First-principles data

(101) surface of α-cristobalite SiO$_{2}$ with 4.9 Q³ silanols per nm², reaction O-GeCl3* + H2O → O-GeCl2(OH)* + HCl (co-reactant's ligand exchange; following O-H* + GeCl4 → O-GeCl3* + HCl; the grafted Ge is bonded to one O of the surface), periodic cell with a 1.63 nm² cross section | rev-vdW-DF2//r2SCAN+rVV10 (remark: not checked against measurements) | binding energy of the reactant to the surface (negative if bound) -0.69 eV | ΔE from infinitely separated reactants to infinitely separated products 0.08 eV | reaction energy from isolated reactants to adsorbed products (before desorption) -0.37 eV | ΔE for desorption of the volatile product 0.45 eV